hexagonal GaN, substitutional Sn on the Ga site paired with substitutional Li on the Ga site, charge -1, Cs symmetry, local vibrational mode: the highest of 9, mostly of atoms other than the defect's Li by PBEsol at r2SCAN's lattice (remark: may lie within the host's longitudinal optical band) -> vibrational frequency in the harmonic approximation 739 cm^-1
bare Ir(111), band of the skeletal bend at CH bonded to two C and Co (mixed with the bend of CH bonded to two C and Co; the higher in wavenumber of 2 such; one mode per cell) at the reacting site after the step CoCp(CO)2 → Co(C5H5)(CO)* + CO*, 1.0 nm² cell by r2SCAN+rVV10 (remark: such values missed their lab check in r2SCAN+rVV10; the product may have lower forms) -> vibrational frequency in the harmonic approximation 834 cm^-1